Computed values

[r²SCAN] Zn₃IrSc₄ [#123]: Sc–Ir nearest-neighbor distance = 2.82 Å, Sc–Zn nearest-neighbor distance = 2.82 Å
[r²SCAN] Ni₅CoSc₆ [#65]: Sc–Co nearest-neighbor distance = 2.72 Å, Sc–Ni nearest-neighbor distance = 2.72 Å
[r²SCAN] CsMgInF6 [Imma]: Mg–F nearest-neighbor distance = 1.93 Å, In–F nearest-neighbor distance = 2.06 Å, Cs–F nearest-neighbor distance = 3.09 Å
[r²SCAN] Sn₃Zn₄Ca [#123]: Zn–Sn nearest-neighbor distance = 2.70 Å, Ca–Zn nearest-neighbor distance = 3.57 Å
[r²SCAN] Ag₃RbSeS [#12]: Ag–S nearest-neighbor distance = 2.50 Å, Ag–Se nearest-neighbor distance = 2.63 Å, Rb–S nearest-neighbor distance = 3.42 Å
[r²SCAN] Au₂AgPd [#123]: d_NN(Au–Au) = 2.87 Å, Pd–Ag nearest-neighbor distance = 2.87 Å
[r²SCAN] Co₃Mn₂V [#65]: V–Co nearest-neighbor distance = 2.44 Å, Mn–Co nearest-neighbor distance = 2.48 Å
[r²SCAN] Pd₁₆Se₇ [#217]: Pd–Se nearest-neighbor distance = 2.38 Å
[r²SCAN] CoAuSnSe3 [Cmcm]: Co–Se nearest-neighbor distance = 2.42 Å, Au–Se nearest-neighbor distance = 2.49 Å, Sn–Se nearest-neighbor distance = 2.72 Å
[r²SCAN] RhYCaGe₂ [#12]: Rh–Ge nearest-neighbor distance = 2.47 Å, Y–Ge nearest-neighbor distance = 2.94 Å, Ca–Ge nearest-neighbor distance = 2.97 Å
[r²SCAN] Ba2MgZn4Sn3 [P-4m2]: Zn–Sn nearest-neighbor distance = 2.72 Å, Mg–Zn nearest-neighbor distance = 2.82 Å, Ba–Sn nearest-neighbor distance = 3.53 Å
[r²SCAN] NbCoTlSe₃ [#11]: Co–Se nearest-neighbor distance = 2.37 Å, Nb–Se nearest-neighbor distance = 2.54 Å, Tl–Se nearest-neighbor distance = 3.14 Å
[r²SCAN+rVV10] Y₄SiTe₂S [#10]: Y–Si nearest-neighbor distance = 2.80 Å, Y–S nearest-neighbor distance = 2.82 Å, Y–Te nearest-neighbor distance = 3.10 Å
[r²SCAN] Zn₆AgPd₅ [#65]: Pd–Zn nearest-neighbor distance = 2.62 Å, Ag–Zn nearest-neighbor distance = 2.70 Å
[r²SCAN] La4NiRh [P21/m]: La–Rh nearest-neighbor distance = 2.73 Å, La–Ni nearest-neighbor distance = 2.80 Å
[r²SCAN] InIrGd₄ [#216]: Gd–Ir nearest-neighbor distance = 2.84 Å, d_NN(In–In) = 3.19 Å, Gd–In nearest-neighbor distance = 3.29 Å
[r²SCAN+rVV10] K2Ce2MgSe6 [C2/m]: Mg–Se nearest-neighbor distance = 2.78 Å, Ce–Se nearest-neighbor distance = 2.85 Å, K–Se nearest-neighbor distance = 3.29 Å
[r²SCAN] KCsGeF₆ [#149]: Ge–F nearest-neighbor distance = 1.81 Å, K–F nearest-neighbor distance = 2.61 Å, Cs–F nearest-neighbor distance = 3.03 Å
[r²SCAN+rVV10] C₂₀H₂₀Cl₄CuN₁₄ [#2]: Cu–Cl nearest-neighbor distance = 2.32 Å
[r²SCAN] Zr2Ta4Ga3C3 [C2/c]: Ta–C nearest-neighbor distance = 2.15 Å, Zr–C nearest-neighbor distance = 2.32 Å, Ta–Ga nearest-neighbor distance = 2.80 Å
[r²SCAN] GaZn₂Ir₅B₂ [#127]: Ir–B nearest-neighbor distance = 2.14 Å, Ir–Ga nearest-neighbor distance = 2.56 Å, Zn–B nearest-neighbor distance = 2.61 Å
[r²SCAN+rVV10] CaSrRb₂As₂ [#115]: Ca–As nearest-neighbor distance = 3.03 Å, Sr–As nearest-neighbor distance = 3.03 Å, Rb–As nearest-neighbor distance = 3.43 Å
[r²SCAN+rVV10] C₈H₁₀FNO₄ [#5]: H–O nearest-neighbor distance = 1.00 Å, H–N nearest-neighbor distance = 1.03 Å, C–H nearest-neighbor distance = 1.08 Å, C–O nearest-neighbor distance = 1.22 Å, C–F nearest-neighbor distance = 1.41 Å, C–N nearest-neighbor distance = 1.49 Å
[r²SCAN] Sc2Hf2Zr3 [C2/m]: d_NN(Sc–Sc) = 2.83 Å, Sc–Zr nearest-neighbor distance = 2.97 Å, Hf–Zr nearest-neighbor distance = 3.03 Å